First-principles data

| Compound | Symmetry | System | Functional | Result |
|---|---|---|---|---|
| (11-20) SnGeSi surface | P3m1, no. 156 | H-passivated thin film, t = 6.2 Å | r2SCAN | valence band maximum below the vacuum level 4.83 eV |
| Bi$_2$Te$_2$S | R-3m, no. 166 | ultrathin sheet, layer count 1 | PBEsol+D3(BJ) | CBM depth below vacuum 4.48 eV |